Compound, Symmetry, System, Theory, Remark, Result, lab value
Cs2SrI3Cl, Immm, -, HLE17, -, calculated E_gap 5.26 eV, -
ordered In0.4Ga0.6Sb0.4As0.6, Imm2, -, HSE, -, volume per atom 27.5 A^3/atom, -
GeSb2Te4, R3m, ε_biax = -1% in the (0001) plane, r²SCAN+rVV10, -, unit-cell edge length a 4.180 Å; cell parameter along the c axis 43.21 Å; ρ_calc 6.296 g/cm3; nearest-neighbor distance averaged over all atoms 2.952 Å; shortest center-to-vertex distance in the Sb coordination polyhedron 2.972 Å; longest Sb–neighbour distance in the first coordination sphere 3.165 Å, "unstrained GeSb2Te4 (stable, layered, R-3m): density 6.467 g/cm³ (calculated from lattice parameters)"
Hf2Ge, I4/mcm, +3% axial strain in the [100] direction, r²SCAN+SOC, -, volume per atom 19.5 A^3/atom, -
ScIrCoAl, F-43m, -, PET-OMat-S (machine-learned potential), without LO-TO splitting, highest phonon wavenumber at q = 0 (without LO–TO splitting) 308 1/cm, -
LaIrBiO6, P312, -, MACE-MPA-0 (machine-learned potential), -, formation enthalpy -1.79 eV per atom, -
SrPdZn, P-6m2, -, HSE, without LO-TO splitting, highest phonon wavenumber at q = 0 (without LO–TO splitting) 178 1/cm, -
TiWPtCu, Pmmm, -, WC, -, mean density of states in a window of roughly ±0.2 eV centred on EF 0.768 states/eV per atom; Fermi-surface average of vF 4.100 10⁵ m/s, -
Sr2Pt2Si3Ge3, C2, -, SevenNet-l3i5 (machine-learned potential), -, polycrystalline transverse sound velocity 1.815 km/s; Debye temperature derived from elastic moduli 224.1 K, -
MoZn3, Pmm2, cell parameters taken from MoPd3, mBEEF, -, mean density of states in a window of roughly ±0.2 eV centred on EF 0.357 states/eV per atom; Fermi-surface average of vF 4.326 10⁵ m/s, -
Rb2ScInBr6, R-3, -, PET-MAD-S 1.6 (machine-learned potential), -, lowest zone-center optical phonon frequency (negative if imaginary) 20.27 1/cm, -
ZrGaAl2, I4/mmm, under an applied pressure of 5 GPa, HSE, -, volume per atom 16.8 A^3/atom, -
CoGa2Se4, I-42m, -0.75% biaxial strain in the (001) plane, TASK, -, total magnetic moment per atom 0.00 μB/atom, -
Ag2GaBO4, I-4, -, r²SCAN, -, formation enthalpy -1.48 eV per atom, -
Hf3C2N, I4/mmm, -, optB88-vdW, -, calculated E_gap 0.00 eV, -
Pb2OFBr, Cmme, -, r²SCAN, -, volume per atom 22.1 A^3/atom, -
K2YO6I, Fm-3m, -, MACE-MPA-0 (machine-learned potential), -, shear modulus (VRH average) 67.18 GPa; aggregate Young's modulus Y (VRH) 167.5 GPa; elastic tensor component C11 226.8 GPa; elastic tensor component C12 51.69 GPa; elastic tensor component C44 56.22 GPa; VRH Poisson's ratio 0.246, -
OsPdBi, F-43m, -, PBEsol+DMFT, -, calculated E_gap 0.00 eV, -
F, Fmmm, under an applied pressure of 2 GPa, SevenNet-0+D3(BJ) (machine-learned potential), -, volume per atom 14.5 A^3/atom, -
Ta2InC, P63/mmc, -, HSE, -, volume per atom 15.4 A^3/atom, -
AlBSb2, Pmn2_1, -, revTPSS, -, calculated E_gap 0.00 eV, -
TiIr5P, P4/mmm, cell parameters taken from TiPt5P, HISS, without LO-TO splitting, highest phonon wavenumber at q = 0 (without LO–TO splitting) 325 1/cm, -
ordered Ba0.5Sr0.5Mg2, Imm2, -, GGA-PBEsol, -, formation enthalpy -0.04 eV per atom, -
MgSn2, C2/m, -, GGA-PBEsol, -, mean density of states in a window of roughly ±0.2 eV centred on EF 0.518 states/eV per atom; Fermi-surface average of vF 10.55 10⁵ m/s; directionally averaged bare plasma frequency 9.301 eV; directionally averaged resistivity–mean free path product 7.601 10⁻¹⁶ Ω m², -